Relaxed structures from a DFT study of these cases:
- bis(cyclopentadienyl)ruthenium adsorbed on bare amorphous HfO2
- the reaction RuCp2 → Ru(C5H5)* + C5H5* (RuCp2 = bis(cyclopentadienyl)ruthenium) on bare amorphous HfO2

They can include metastable forms and reference structures, such as a clean host or a free molecule. Learned potentials proposed many of the starting structures, and made any amorphous part.

A slab (C10H16Hf28O59Ru), relaxed in r2SCAN+rVV10 with the first 49 atoms held:
114
Lattice="11.0452 0 0 -0.3012 10.8186 0 0 0 32.5" pbc="T T F"
H 3.936 6.808 6
O 4.146 7.474 6.655
H 0.503 1.544 7.021
H 2.618 3.776 7.006
O 1.034 0.885 7.479
O 1.971 3.436 7.627
H 6.892 8.544 7.691
O 1.544 9.102 7.87
O 9.528 8.735 8.066
Hf 3.057 7.979 8.209
H 4.377 10.627 8.22
O 2.018 6.307 8.3
O 4.565 9.685 8.312
O 6.901 8.256 8.61
Hf -0.088 9.996 8.558
O 10.165 4.413 8.75
Hf 2.333 1.742 8.914
O 4.261 1.958 8.916
Hf 1.026 4.792 8.981
H 6.879 6.044 8.958
O 9.872 0.572 9.287
O 6.962 5.309 9.578
O 7.57 2.533 9.751
Hf 8.725 8.243 9.782
O 1.72 0.124 9.932
Hf 5.617 9.168 10.042
O 1.548 3.061 10.13
Hf 8.717 4.309 10.109
O 3.958 7.954 10.117
Hf 5.618 2.347 10.356
O 9.403 6.454 10.39
O 10.53 9.066 10.431
O 5.564 0.263 10.567
Hf 8.797 1.012 10.78
O 7.66 9.826 10.836
O 0.983 5.385 10.872
O 5.046 4.194 10.951
O 6.887 7.56 10.973
O 9.74 2.813 11.216
Hf 6.206 5.764 11.69
O 1.466 8.172 11.661
Hf 0.732 10.249 11.7
Hf -0.152 6.857 11.828
Hf 0.517 3.438 11.92
O 7.726 4.499 11.956
O 4.279 2.08 12.061
O 6.846 1.814 12.203
Hf 3.387 7.977 12.179
O 5.192 9.052 12.168
O 9.941 0.184 12.29
O 4.154 6.131 12.33
O 0.992 1.495 12.375
O 2.823 10.182 12.506
Hf 5.111 0.283 12.63
O 10.305 5.059 12.6
Hf 3.993 3.96 12.734
Hf 7.381 8.724 12.749
O 9.422 8.078 12.849
O 2.019 4.144 13.161
O 6.755 6.896 13.411
Hf 7.422 3.098 13.645
O 5.74 4.436 13.639
O 6.665 10.443 13.577
O 0.468 9.932 13.756
O 0.511 6.817 13.943
Hf 10.739 1.04 14.024
O -0.076 3.129 14.165
O 3.05 8.125 14.286
O 8.745 1.66 14.411
O 4.442 0.287 14.504
O 3.785 2.923 14.562
Hf 10.353 5.132 14.585
O 8.376 4.699 14.688
Hf 10.247 8.578 14.8
O 7.914 8.665 14.945
Hf 2.309 10.17 14.885
Hf 1.905 3.31 15.024
O 1.529 1.275 15.12
O 6.286 2.486 15.203
Hf 7.559 6.517 15.19
Hf 7.631 10.777 15.272
O 3.377 5.289 15.428
Hf 2.009 6.815 15.403
O 9.664 10.451 15.446
O 9.561 6.777 15.643
Hf 5.059 4.178 15.78
O 0.879 4.935 15.837
O 0.974 8.565 15.881
Hf 4.906 1.082 16.303
O 6.272 5.703 16.354
O 6.613 0.134 16.692
O 3.092 10.633 16.667
O 4.491 2.866 17.146
H 2.959 8.675 17.464
C 3.024 7.642 17.794
H 0.857 6.986 17.953
C 1.905 6.747 18.074
H 5.219 7.341 18.093
C 4.218 6.957 18.19
C 2.443 5.538 18.629
C 3.86 5.672 18.695
H 1.874 4.668 18.913
H 4.543 4.915 19.05
Ru 2.923 7.232 19.913
H 2.588 10.043 20.569
C 2.677 9.077 21.04
H 0.553 8.384 21.172
H 4.886 8.852 21.322
C 1.599 8.194 21.354
C 3.894 8.442 21.433
C 2.148 7.012 21.937
C 3.569 7.165 21.985
H 1.591 6.156 22.282
H 4.271 6.443 22.372

A slab (C10H16Hf28O59Ru), relaxed in r2SCAN+rVV10 with the first 49 atoms held:
114
Lattice="11.0452 0 0 -0.3012 10.8186 0 0 0 32.5" pbc="T T F"
H 3.936 6.808 6
O 4.146 7.474 6.655
H 0.503 1.544 7.021
H 2.618 3.776 7.006
O 1.034 0.885 7.479
O 1.971 3.436 7.627
H 6.892 8.544 7.691
O 1.544 9.102 7.87
O 9.528 8.735 8.066
Hf 3.057 7.979 8.209
H 4.377 10.627 8.22
O 2.018 6.307 8.3
O 4.565 9.685 8.312
O 6.901 8.256 8.61
Hf -0.088 9.996 8.558
O 10.165 4.413 8.75
Hf 2.333 1.742 8.914
O 4.261 1.958 8.916
Hf 1.026 4.792 8.981
H 6.879 6.044 8.958
O 9.872 0.572 9.287
O 6.962 5.309 9.578
O 7.57 2.533 9.751
Hf 8.725 8.243 9.782
O 1.72 0.124 9.932
Hf 5.617 9.168 10.042
O 1.548 3.061 10.13
Hf 8.717 4.309 10.109
O 3.958 7.954 10.117
Hf 5.618 2.347 10.356
O 9.403 6.454 10.39
O 10.53 9.066 10.431
O 5.564 0.263 10.567
Hf 8.797 1.012 10.78
O 7.66 9.826 10.836
O 0.983 5.385 10.872
O 5.046 4.194 10.951
O 6.887 7.56 10.973
O 9.74 2.813 11.216
Hf 6.206 5.764 11.69
O 1.466 8.172 11.661
Hf 0.732 10.249 11.7
Hf -0.152 6.857 11.828
Hf 0.517 3.438 11.92
O 7.726 4.499 11.956
O 4.279 2.08 12.061
O 6.846 1.814 12.203
Hf 3.387 7.977 12.179
O 5.192 9.052 12.168
O 9.968 0.171 12.28
O 4.136 6.131 12.335
O 1.001 1.494 12.363
O 2.835 10.202 12.545
O 10.292 5.048 12.592
Hf 5.13 0.297 12.658
Hf 3.978 3.962 12.725
Hf 7.383 8.718 12.749
O 9.423 8.076 12.85
O 2.002 4.177 13.186
O 6.747 6.899 13.415
O 5.726 4.442 13.628
O 6.673 10.439 13.569
Hf 7.403 3.093 13.659
O 0.489 9.893 13.765
O 0.496 6.805 13.897
Hf 10.763 1.035 14.015
O -0.07 3.121 14.176
O 3.048 8.127 14.26
O 8.772 1.666 14.38
O 4.471 0.337 14.561
O 3.767 2.99 14.555
Hf 10.32 5.107 14.576
O 8.35 4.688 14.699
Hf 10.241 8.556 14.811
Hf 2.347 10.186 14.817
O 7.928 8.667 14.943
O 1.564 1.267 15.063
Hf 1.9 3.318 15.056
O 6.283 2.468 15.199
Hf 7.538 6.517 15.201
Hf 7.673 10.793 15.247
Hf 1.964 6.798 15.307
O 9.698 10.447 15.438
O 3.355 5.307 15.605
O 9.548 6.76 15.614
Hf 5.061 4.157 15.794
O 0.851 4.964 15.829
O 0.967 8.43 15.933
O 6.238 5.716 16.348
Hf 4.943 1.012 16.463
O 3.081 10.512 16.632
O 6.73 0.175 16.695
H 5.445 8.523 17.005
O 4.557 2.842 17.159
H 0.363 0.364 17.427
H 2.001 2.47 17.714
C 5.075 8.579 18.018
H 3.463 7.018 18.052
C 1.114 0.507 18.191
C 1.965 1.568 18.317
C 3.979 7.834 18.541
Ru 3.443 9.937 18.656
H 6.388 10.138 18.922
C 5.559 9.459 19.028
C 1.192 10.33 19.17
C 2.936 1.266 19.352
H 0.611 9.448 19.402
H 3.647 1.975 19.748
C 3.785 8.261 19.902
C 2.475 0.095 20.028
C 4.767 9.256 20.2
H 3.036 7.883 20.582
H 2.408 10.621 21.043
H 4.895 9.762 21.145

A slab (C10H16Hf28O59Ru), relaxed in r2SCAN+rVV10 with the first 49 atoms held:
114
Lattice="11.0452 0 0 -0.3012 10.8186 0 0 0 32.5" pbc="T T F"
H 3.936 6.808 6
O 4.146 7.474 6.655
H 0.503 1.544 7.021
H 2.618 3.776 7.006
O 1.034 0.885 7.479
O 1.971 3.436 7.627
H 6.892 8.544 7.691
O 1.544 9.102 7.87
O 9.528 8.735 8.066
Hf 3.057 7.979 8.209
H 4.377 10.627 8.22
O 2.018 6.307 8.3
O 4.565 9.685 8.312
O 6.901 8.256 8.61
Hf -0.088 9.996 8.558
O 10.165 4.413 8.75
Hf 2.333 1.742 8.914
O 4.261 1.958 8.916
Hf 1.026 4.792 8.981
H 6.879 6.044 8.958
O 9.872 0.572 9.287
O 6.962 5.309 9.578
O 7.57 2.533 9.751
Hf 8.725 8.243 9.782
O 1.72 0.124 9.932
Hf 5.617 9.168 10.042
O 1.548 3.061 10.13
Hf 8.717 4.309 10.109
O 3.958 7.954 10.117
Hf 5.618 2.347 10.356
O 9.403 6.454 10.39
O 10.53 9.066 10.431
O 5.564 0.263 10.567
Hf 8.797 1.012 10.78
O 7.66 9.826 10.836
O 0.983 5.385 10.872
O 5.046 4.194 10.951
O 6.887 7.56 10.973
O 9.74 2.813 11.216
Hf 6.206 5.764 11.69
O 1.466 8.172 11.661
Hf 0.732 10.249 11.7
Hf -0.152 6.857 11.828
Hf 0.517 3.438 11.92
O 7.726 4.499 11.956
O 4.279 2.08 12.061
O 6.846 1.814 12.203
Hf 3.387 7.977 12.179
O 5.192 9.052 12.168
O 9.944 0.185 12.289
O 4.157 6.132 12.325
O 0.99 1.497 12.376
O 2.823 10.184 12.502
Hf 5.106 0.282 12.63
O 10.304 5.058 12.609
Hf 3.993 3.96 12.734
Hf 7.382 8.726 12.749
O 9.423 8.084 12.853
O 2.02 4.134 13.155
O 6.76 6.896 13.412
Hf 7.436 3.101 13.635
O 5.747 4.433 13.628
O 6.669 10.446 13.573
O 0.473 9.932 13.762
O 0.502 6.82 13.939
Hf 10.745 1.041 14.028
O -0.072 3.134 14.182
O 3.057 8.121 14.279
O 8.749 1.662 14.409
O 4.457 0.255 14.51
O 3.794 2.89 14.551
Hf 10.35 5.134 14.596
O 8.366 4.707 14.702
Hf 10.249 8.577 14.804
O 7.907 8.668 14.95
Hf 2.311 10.168 14.898
Hf 1.919 3.315 15.022
O 1.533 1.277 15.114
O 6.296 2.498 15.2
Hf 7.55 6.535 15.198
O 3.383 5.26 15.337
Hf 7.627 10.782 15.272
Hf 2.01 6.81 15.388
O 9.662 10.45 15.445
O 9.556 6.782 15.642
Hf 5.075 4.185 15.744
O 0.896 4.957 15.843
O 0.988 8.549 15.883
Hf 4.897 1.11 16.29
O 6.218 5.755 16.349
O 6.603 0.155 16.687
O 3.075 10.683 16.67
H 3.96 7.296 16.949
O 4.467 2.907 17.123
C 3.14 7.153 17.655
H 3.142 4.904 18.005
H 2.553 9.257 18.155
C 2.805 5.887 18.295
C 2.496 8.209 18.406
H 6.534 6.206 19.035
H 6.16 8.875 19.25
C 1.926 6.181 19.375
C 1.739 7.596 19.439
Ru 3.879 7.136 19.681
C 6.001 6.71 19.827
C 5.796 8.124 19.936
H 1.48 5.452 20.034
H 1.126 8.117 20.158
C 5.334 6.084 20.921
H 5.291 5.022 21.11
C 5.001 8.364 21.095
H 4.662 9.327 21.442
C 4.708 7.104 21.7
H 4.118 6.95 22.589

A slab (C10H16Hf28O59Ru), relaxed in r2SCAN+rVV10 with the first 49 atoms held:
114
Lattice="11.0452 0 0 -0.3012 10.8186 0 0 0 32.5" pbc="T T F"
H 3.936 6.808 6
O 4.146 7.474 6.655
H 0.503 1.544 7.021
H 2.618 3.776 7.006
O 1.034 0.885 7.479
O 1.971 3.436 7.627
H 6.892 8.544 7.691
O 1.544 9.102 7.87
O 9.528 8.735 8.066
Hf 3.057 7.979 8.209
H 4.377 10.627 8.22
O 2.018 6.307 8.3
O 4.565 9.685 8.312
O 6.901 8.256 8.61
Hf -0.088 9.996 8.558
O 10.165 4.413 8.75
Hf 2.333 1.742 8.914
O 4.261 1.958 8.916
Hf 1.026 4.792 8.981
H 6.879 6.044 8.958
O 9.872 0.572 9.287
O 6.962 5.309 9.578
O 7.57 2.533 9.751
Hf 8.725 8.243 9.782
O 1.72 0.124 9.932
Hf 5.617 9.168 10.042
O 1.548 3.061 10.13
Hf 8.717 4.309 10.109
O 3.958 7.954 10.117
Hf 5.618 2.347 10.356
O 9.403 6.454 10.39
O 10.53 9.066 10.431
O 5.564 0.263 10.567
Hf 8.797 1.012 10.78
O 7.66 9.826 10.836
O 0.983 5.385 10.872
O 5.046 4.194 10.951
O 6.887 7.56 10.973
O 9.74 2.813 11.216
Hf 6.206 5.764 11.69
O 1.466 8.172 11.661
Hf 0.732 10.249 11.7
Hf -0.152 6.857 11.828
Hf 0.517 3.438 11.92
O 7.726 4.499 11.956
O 4.279 2.08 12.061
O 6.846 1.814 12.203
Hf 3.387 7.977 12.179
O 5.192 9.052 12.168
O 9.929 0.155 12.29
O 4.126 6.118 12.346
O 0.966 1.483 12.352
O 2.83 10.204 12.496
Hf 5.114 0.278 12.629
O 10.298 5.047 12.591
Hf 3.976 3.95 12.752
Hf 7.383 8.716 12.75
O 9.416 8.07 12.857
O 2.006 4.129 13.202
O 6.747 6.897 13.418
O 6.662 10.425 13.59
Hf 7.408 3.095 13.656
O 5.721 4.442 13.66
O 0.479 9.883 13.762
O 0.498 6.837 13.884
Hf 10.718 1.008 13.996
O 10.947 3.101 14.18
O 3.073 8.174 14.246
O 8.735 1.637 14.412
O 4.456 0.341 14.506
Hf 10.354 5.117 14.565
O 3.733 3.034 14.671
O 8.378 4.684 14.685
Hf 10.263 8.557 14.805
Hf 2.355 10.197 14.889
O 1.531 1.199 15.02
O 7.942 8.655 14.952
Hf 1.826 3.222 15.113
O 6.27 2.485 15.188
Hf 7.578 6.514 15.195
Hf 2.016 6.818 15.287
Hf 7.642 10.754 15.279
O 9.687 10.438 15.459
O 9.581 6.755 15.627
O 0.942 5.004 15.733
O 3.509 5.529 15.71
Hf 5.067 4.254 15.847
O 1.026 8.456 15.94
Hf 4.965 1.14 16.318
O 6.355 5.708 16.415
O 6.646 0.15 16.705
O 3.083 10.743 16.663
H 10.547 1.648 16.886
O 4.63 2.906 17.219
H 2.157 1.762 17.391
C 0.005 2.454 17.398
C 1.44 2.551 17.612
C 10.438 3.578 18.035
H 9.381 3.799 18.045
C 1.677 3.727 18.413
H 2.651 4.067 18.725
C 0.421 4.351 18.658
H 0.268 5.268 19.206
Ru 0.419 2.329 19.506
H 10.036 10.468 19.693
H 1.626 10.76 20.156
C 10.791 0.418 20.3
C 1.142 0.567 20.554
C 10.104 1.475 20.97
H 9.038 1.64 20.964
C 1.321 1.713 21.387
C 0.033 2.277 21.643
H 2.263 2.09 21.751
H 10.876 3.151 22.241

A slab (C10H16Hf28O59Ru), relaxed in r2SCAN+rVV10 with the first 49 atoms held:
114
Lattice="11.0452 0 0 -0.3012 10.8186 0 0 0 32.5" pbc="T T F"
H 3.936 6.808 6
O 4.146 7.474 6.655
H 0.503 1.544 7.021
H 2.618 3.776 7.006
O 1.034 0.885 7.479
O 1.971 3.436 7.627
H 6.892 8.544 7.691
O 1.544 9.102 7.87
O 9.528 8.735 8.066
Hf 3.057 7.979 8.209
H 4.377 10.627 8.22
O 2.018 6.307 8.3
O 4.565 9.685 8.312
O 6.901 8.256 8.61
Hf -0.088 9.996 8.558
O 10.165 4.413 8.75
Hf 2.333 1.742 8.914
O 4.261 1.958 8.916
Hf 1.026 4.792 8.981
H 6.879 6.044 8.958
O 9.872 0.572 9.287
O 6.962 5.309 9.578
O 7.57 2.533 9.751
Hf 8.725 8.243 9.782
O 1.72 0.124 9.932
Hf 5.617 9.168 10.042
O 1.548 3.061 10.13
Hf 8.717 4.309 10.109
O 3.958 7.954 10.117
Hf 5.618 2.347 10.356
O 9.403 6.454 10.39
O 10.53 9.066 10.431
O 5.564 0.263 10.567
Hf 8.797 1.012 10.78
O 7.66 9.826 10.836
O 0.983 5.385 10.872
O 5.046 4.194 10.951
O 6.887 7.56 10.973
O 9.74 2.813 11.216
Hf 6.206 5.764 11.69
O 1.466 8.172 11.661
Hf 0.732 10.249 11.7
Hf -0.152 6.857 11.828
Hf 0.517 3.438 11.92
O 7.726 4.499 11.956
O 4.279 2.08 12.061
O 6.846 1.814 12.203
Hf 3.387 7.977 12.179
O 5.192 9.052 12.168
O 9.966 0.17 12.281
O 4.135 6.131 12.335
O 0.999 1.494 12.362
O 2.834 10.203 12.543
O 10.293 5.048 12.592
Hf 5.129 0.296 12.658
Hf 3.979 3.961 12.727
Hf 7.384 8.719 12.748
O 9.424 8.077 12.851
O 2.004 4.173 13.187
O 6.748 6.899 13.414
O 5.726 4.443 13.629
O 6.673 10.438 13.57
Hf 7.403 3.093 13.659
O 0.489 9.893 13.765
O 0.498 6.805 13.896
Hf 10.76 1.034 14.013
O -0.072 3.12 14.176
O 3.05 8.13 14.26
O 8.77 1.665 14.381
O 4.472 0.335 14.56
O 3.767 2.991 14.564
Hf 10.322 5.106 14.577
O 8.35 4.689 14.7
Hf 10.243 8.558 14.812
Hf 2.347 10.188 14.821
O 7.93 8.668 14.943
O 1.562 1.265 15.057
Hf 1.897 3.313 15.058
O 6.283 2.468 15.197
Hf 7.543 6.521 15.2
Hf 7.671 10.792 15.248
Hf 1.966 6.799 15.303
O 9.698 10.448 15.44
O 3.361 5.317 15.607
O 9.553 6.761 15.615
Hf 5.064 4.169 15.796
O 0.854 4.962 15.828
O 0.973 8.433 15.933
O 6.241 5.728 16.35
Hf 4.945 1.029 16.458
O 3.073 10.537 16.636
O 6.722 0.172 16.693
H 5.387 8.512 17.055
O 4.577 2.859 17.166
H 0.35 0.442 17.412
H 2 2.547 17.678
H 3.374 7.082 18.148
C 5.022 8.603 18.068
C 1.101 0.591 18.174
C 1.96 1.647 18.286
C 3.914 7.894 18.615
Ru 3.412 10.008 18.676
H 6.366 10.163 18.923
C 5.525 9.503 19.05
C 1.168 10.427 19.17
C 2.926 1.353 19.329
H 0.577 9.555 19.415
H 3.643 2.063 19.714
C 2.451 0.2 20.025
C 3.733 8.362 19.964
C 4.733 9.348 20.231
H 2.98 8.016 20.657
H 2.374 10.745 21.047
H 4.875 9.878 21.161

A slab (C10H16Hf28O59Ru), relaxed in r2SCAN+rVV10 with the first 49 atoms held:
114
Lattice="11.0452 0 0 -0.3012 10.8186 0 0 0 32.5" pbc="T T F"
H 3.936 6.808 6
O 4.146 7.474 6.655
H 0.503 1.544 7.021
H 2.618 3.776 7.006
O 1.034 0.885 7.479
O 1.971 3.436 7.627
H 6.892 8.544 7.691
O 1.544 9.102 7.87
O 9.528 8.735 8.066
Hf 3.057 7.979 8.209
H 4.377 10.627 8.22
O 2.018 6.307 8.3
O 4.565 9.685 8.312
O 6.901 8.256 8.61
Hf -0.088 9.996 8.558
O 10.165 4.413 8.75
Hf 2.333 1.742 8.914
O 4.261 1.958 8.916
Hf 1.026 4.792 8.981
H 6.879 6.044 8.958
O 9.872 0.572 9.287
O 6.962 5.309 9.578
O 7.57 2.533 9.751
Hf 8.725 8.243 9.782
O 1.72 0.124 9.932
Hf 5.617 9.168 10.042
O 1.548 3.061 10.13
Hf 8.717 4.309 10.109
O 3.958 7.954 10.117
Hf 5.618 2.347 10.356
O 9.403 6.454 10.39
O 10.53 9.066 10.431
O 5.564 0.263 10.567
Hf 8.797 1.012 10.78
O 7.66 9.826 10.836
O 0.983 5.385 10.872
O 5.046 4.194 10.951
O 6.887 7.56 10.973
O 9.74 2.813 11.216
Hf 6.206 5.764 11.69
O 1.466 8.172 11.661
Hf 0.732 10.249 11.7
Hf -0.152 6.857 11.828
Hf 0.517 3.438 11.92
O 7.726 4.499 11.956
O 4.279 2.08 12.061
O 6.846 1.814 12.203
Hf 3.387 7.977 12.179
O 5.192 9.052 12.168
O 9.942 0.184 12.289
O 4.154 6.131 12.33
O 0.993 1.495 12.374
O 2.824 10.181 12.506
Hf 5.11 0.283 12.63
O 10.304 5.059 12.6
Hf 3.993 3.96 12.734
Hf 7.381 8.724 12.749
O 9.423 8.079 12.849
O 2.019 4.146 13.161
O 6.756 6.896 13.412
Hf 7.422 3.098 13.645
O 5.739 4.435 13.641
O 6.665 10.443 13.574
O 0.469 9.933 13.756
O 0.509 6.817 13.945
Hf 10.741 1.041 14.024
O -0.076 3.13 14.163
O 3.048 8.124 14.288
O 8.746 1.661 14.408
O 4.441 0.288 14.504
O 3.785 2.926 14.561
Hf 10.349 5.132 14.585
O 8.373 4.7 14.69
Hf 10.246 8.578 14.799
O 7.914 8.666 14.943
Hf 2.31 10.168 14.886
Hf 1.905 3.311 15.023
O 1.528 1.276 15.122
O 6.286 2.483 15.202
Hf 7.556 6.52 15.193
Hf 7.632 10.778 15.269
O 3.374 5.287 15.435
Hf 2.005 6.815 15.406
O 9.665 10.451 15.445
O 9.56 6.778 15.644
Hf 5.058 4.178 15.781
O 0.875 4.933 15.836
O 0.974 8.567 15.881
Hf 4.908 1.079 16.304
O 6.266 5.707 16.355
O 6.614 0.129 16.687
O 3.092 10.632 16.668
O 4.495 2.864 17.147
H 2.961 8.698 17.514
C 3.018 7.66 17.83
H 0.85 6.998 17.918
C 1.895 6.755 18.056
C 4.203 6.964 18.233
H 5.206 7.35 18.167
C 2.422 5.53 18.587
C 3.837 5.663 18.691
H 1.846 4.651 18.83
H 4.512 4.897 19.039
Ru 2.862 7.177 19.935
H 2.487 9.961 20.699
C 2.57 8.975 21.128
H 0.449 8.264 21.164
C 1.49 8.073 21.37
C 3.78 8.331 21.532
H 4.771 8.753 21.481
C 2.03 6.872 21.923
C 3.447 7.03 22.021
H 1.469 5.998 22.215
H 4.143 6.299 22.401

A slab (C10H16Hf28O59Ru), relaxed in r2SCAN+rVV10 with the first 49 atoms held:
114
Lattice="11.0452 0 0 -0.3012 10.8186 0 0 0 32.5" pbc="T T F"
H 3.936 6.808 6
O 4.147 7.473 6.655
H 0.503 1.544 7.021
H 2.618 3.776 7.005
O 1.034 0.885 7.479
O 1.971 3.436 7.627
H 6.892 8.544 7.691
O 1.544 9.102 7.869
O 9.528 8.735 8.066
Hf 3.057 7.979 8.209
H 4.377 10.627 8.22
O 2.018 6.307 8.3
O 4.565 9.685 8.312
O 6.901 8.257 8.61
Hf -0.088 9.996 8.559
O 10.165 4.413 8.75
Hf 2.333 1.742 8.914
O 4.261 1.958 8.916
Hf 1.026 4.792 8.981
H 6.879 6.044 8.958
O 9.872 0.572 9.287
O 6.962 5.309 9.578
O 7.571 2.533 9.751
Hf 8.725 8.243 9.782
O 1.72 0.124 9.932
Hf 5.617 9.168 10.042
O 1.548 3.061 10.13
Hf 8.717 4.309 10.109
O 3.958 7.954 10.117
Hf 5.618 2.347 10.356
O 9.403 6.454 10.389
O 10.53 9.066 10.431
O 5.564 0.263 10.567
Hf 8.797 1.012 10.78
O 7.66 9.826 10.836
O 0.983 5.385 10.872
O 5.046 4.194 10.951
O 6.887 7.56 10.973
O 9.74 2.813 11.216
Hf 6.206 5.764 11.69
O 1.466 8.172 11.661
Hf 0.733 10.249 11.7
Hf -0.152 6.857 11.828
Hf 0.517 3.438 11.92
O 7.726 4.499 11.956
O 4.279 2.079 12.061
O 6.846 1.814 12.203
Hf 3.387 7.977 12.179
O 5.192 9.052 12.168
O 9.93 0.182 12.31
O 4.14 6.146 12.329
O 0.976 1.485 12.393
O 10.29 5.036 12.598
O 2.814 10.194 12.551
Hf 5.096 0.303 12.655
Hf 3.915 4.008 12.681
Hf 7.374 8.733 12.73
O 9.421 8.083 12.831
O 1.955 4.2 13.191
O 6.75 6.909 13.38
O 5.719 4.465 13.641
O 6.651 10.442 13.562
Hf 7.325 3.098 13.677
O 0.476 9.882 13.763
O 0.476 6.81 13.887
Hf 10.726 1.042 14.037
O -0.067 3.086 14.285
O 3.052 8.111 14.253
O 8.7 1.657 14.444
O 3.813 3.06 14.403
O 4.455 0.23 14.581
Hf 10.334 5.05 14.58
O 8.349 4.643 14.717
Hf 10.208 8.534 14.776
Hf 2.315 10.088 14.826
O 7.929 8.645 14.91
O 1.628 1.195 15.061
Hf 7.529 6.495 15.144
Hf 2.02 3.321 15.219
O 6.155 2.456 15.262
Hf 1.932 6.775 15.289
Hf 7.616 10.74 15.257
O 9.668 10.419 15.424
O 3.343 5.327 15.585
O 9.546 6.742 15.6
Hf 4.976 4.164 15.836
O 0.863 5.011 15.85
O 1.002 8.454 15.915
O 6.14 5.784 16.219
Hf 4.86 1.055 16.41
O 6.57 0.007 16.628
O 3.468 2.653 16.675
O 2.961 10.645 16.721
H 9.988 1.797 16.958
Ru 1.762 1.303 17.236
H 7.04 3.714 17.544
C 10.758 1.596 17.692
H 10.487 10.166 17.84
C 6.107 3.452 18.029
C 0.134 0.301 18.153
H 0.381 3.664 18.242
C 0.476 2.596 18.369
H 5.188 5.433 18.456
H 6.497 1.314 18.553
C 5.811 2.151 18.565
C 5.185 4.362 18.604
C 1.159 0.527 19.133
C 1.369 1.922 19.268
C 4.723 2.301 19.449
C 4.329 3.643 19.45
H 1.43 10.576 19.63
H 2.098 2.394 19.903
H 4.275 1.499 20.02
H 3.498 4.07 19.995

A slab (C10H16Hf28O59Ru), relaxed in r2SCAN+rVV10 with the first 49 atoms held:
114
Lattice="11.0452 0 0 -0.3012 10.8186 0 0 0 32.5" pbc="T T F"
H 3.936 6.808 6
O 4.146 7.474 6.655
H 0.503 1.544 7.021
H 2.618 3.776 7.006
O 1.034 0.885 7.479
O 1.971 3.436 7.627
H 6.892 8.544 7.691
O 1.544 9.102 7.87
O 9.528 8.735 8.066
Hf 3.057 7.979 8.209
H 4.377 10.627 8.22
O 2.018 6.307 8.3
O 4.565 9.685 8.312
O 6.901 8.256 8.61
Hf -0.088 9.996 8.558
O 10.165 4.413 8.75
Hf 2.333 1.742 8.914
O 4.261 1.958 8.916
Hf 1.026 4.792 8.981
H 6.879 6.044 8.958
O 9.872 0.572 9.287
O 6.962 5.309 9.578
O 7.57 2.533 9.751
Hf 8.725 8.243 9.782
O 1.72 0.124 9.932
Hf 5.617 9.168 10.042
O 1.548 3.061 10.13
Hf 8.717 4.309 10.109
O 3.958 7.954 10.117
Hf 5.618 2.347 10.356
O 9.403 6.454 10.39
O 10.53 9.066 10.431
O 5.564 0.263 10.567
Hf 8.797 1.012 10.78
O 7.66 9.826 10.836
O 0.983 5.385 10.872
O 5.046 4.194 10.951
O 6.887 7.56 10.973
O 9.74 2.813 11.216
Hf 6.206 5.764 11.69
O 1.466 8.172 11.661
Hf 0.732 10.249 11.7
Hf -0.152 6.857 11.828
Hf 0.517 3.438 11.92
O 7.726 4.499 11.956
O 4.279 2.08 12.061
O 6.846 1.814 12.203
Hf 3.387 7.977 12.179
O 5.192 9.052 12.168
O 9.944 0.181 12.281
O 4.168 6.135 12.326
O 0.988 1.488 12.358
O 2.814 10.189 12.526
Hf 5.132 0.292 12.63
O 10.325 5.071 12.621
Hf 4.004 3.962 12.741
Hf 7.387 8.716 12.752
O 9.414 8.085 12.856
O 2.032 4.122 13.133
O 6.76 6.89 13.416
Hf 7.445 3.108 13.639
O 5.759 4.422 13.64
O 6.681 10.446 13.567
O 0.464 9.905 13.754
Hf 10.739 1.041 14.008
O 0.467 6.882 13.997
O -0.073 3.133 14.158
O 3.03 8.117 14.264
O 8.747 1.663 14.411
O 4.471 0.219 14.511
O 3.806 2.863 14.541
Hf 10.377 5.166 14.611
O 8.385 4.708 14.693
Hf 10.244 8.55 14.82
Hf 2.304 10.129 14.809
Hf 1.922 3.296 14.989
O 7.914 8.661 14.954
O 1.546 1.27 15.058
O 6.296 2.476 15.209
Hf 7.549 6.515 15.206
O 3.407 5.237 15.284
Hf 7.626 10.779 15.268
O 9.658 10.447 15.412
Hf 2.107 6.8 15.494
O 9.545 6.781 15.686
Hf 5.073 4.156 15.756
O 0.923 4.929 15.819
O 1.032 8.628 15.98
Hf 4.893 1.093 16.268
O 6.227 5.711 16.342
O 6.591 0.145 16.679
O 3.039 10.628 16.65
H 10.984 1.26 16.99
H 4.339 7.029 17.009
O 4.428 2.861 17.113
C 3.382 7.238 17.483
H 2.491 5.18 17.725
C 0.274 0.731 17.864
Ru 1.387 9.933 17.916
C 2.525 6.215 18.031
H 9.535 9.874 18.058
C 3.209 8.39 18.337
H 3.92 9.199 18.391
C 10.405 10.389 18.438
H 2.127 1.844 18.479
C 1.409 1.057 18.671
C 1.785 6.746 19.073
C 2.238 8.076 19.306
H 1.027 6.227 19.641
C 0.077 10.027 19.609
C 1.483 0.127 19.754
H 2.068 8.617 20.222
H -0.162 9.2 20.259
H 2.218 0.134 20.544
